compound & space group & case & theory & remark & surface energy [J/m²] \\
\hline
Sm-Pd-Cu compound Sm$_2$Pd$_5$Cu$_5$ & Pmmm, no. 47 & (0 1 0) slab & r²SCAN & - & 1.54 \\
Zr$_5$Sn$_3$C (zirconium tin carbide) & P6$_3$/mcm, no. 193 & (0001) slab & GGA-PBEsol & - & 1.82 \\
Li-Ag-Al compound Li$_2$Ag$_6$Al & P4$_2$/mnm, no. 136 & (1 0 0) slab & r²SCAN & - & 0.94 \\
Ga3 Li2 O8 Sb1(11$\bar{2}$3) slab & R$\bar{3}$m, no. 166 & - & r²SCAN & may be polar & 1.38 \\
Nb-Ru-Pd compound Nb$_6$RuPd & Pm$\bar{3}$, no. 200 & (2 0 1) slab & r²SCAN & - & 2.63 \\
Ti2CuIn & P4/mmm & (102) surface & r²SCAN+rVV10 & - & 1.74 \\
CaPd$_5$Ge$_2$ (calcium palladium germanide) & I4/mmm, no. 139 & (1 0 1) slab & r²SCAN & - & 0.87 \\
NbMoB (niobium molybdenum boride) & Cmcm, no. 63 & (0 6 1) slab & GGA-PBEsol & - & 3.47 \\
Ba$_2$YInTe$_5$ (barium yttrium indium telluride) & Cmc2$_1$, no. 36 & (1 1 3) slab & r²SCAN & may be polar & 0.42 \\
K$_2$P$_3$ (potassium phosphide) & Fddd, no. 70 & (1 3 3) slab & r²SCAN & - & 0.27 \\
Dy$_2$InGe$_2$ (dysprosium indium germanide) & P4/mbm, no. 127 & (3 1 0) slab & r²SCAN & - & 0.91 \\
W$_3$Fe$_2$Si$_3$ (tungsten iron silicide) & P6$_3$/mcm, no. 193 & (21$\bar{3}$0) slab & r²SCAN & - & 2.20 \\
Ag2ZnSiS4 & Pc & (011) surface & r²SCAN & - & 0.33 \\
Ho$_2$CuS (holmium copper sulfide) & Cmcm, no. 63 & (0 1 0) slab & r²SCAN & - & 0.77 \\
Sn2Te5 & C2/m & (20-3) surface & r²SCAN & - & 0.19 \\
Ag1 O4 P1 Zn1(10$\bar{1}$0) slab & P6$_3$, no. 173 & - & r²SCAN & - & 0.53 \\
Nb6RhPd & Pm-3 & (211) surface & r²SCAN & - & 2.52 \\
NaBiTe$_2$ (sodium bismuth telluride) & R$\bar{3}$m, no. 166 & (10$\bar{1}$7) slab & r²SCAN+rVV10 & - & 0.40 \\
Mg15 O48 Si16 W1(1 1 0) slab & Cm, no. 8 & - & r²SCAN & perhaps lowered by a distortion & 1.11 \\
NiO2 & Pa-3 & (100) surface & r²SCAN & - & 1.04 \\
CuGa$_2$Te$_4$ (copper gallium telluride) & I$\bar{4}$, no. 82 & (2 1 3) slab & r²SCAN & - & 0.35 \\
Hf6Pd7Al16 & Fm-3m & (110) surface & r²SCAN+rVV10 & - & 1.99 \\
W-Ru compound WRu$_3$ & P6$_3$/mmc, no. 194 & (0001) slab & r²SCAN & - & 2.58 \\
Cs-Au-Bi compound Cs$_2$Au$_3$Bi$_5$ & Ibam, no. 72 & (1 1 0) slab & r²SCAN+rVV10 & - & 0.42 \\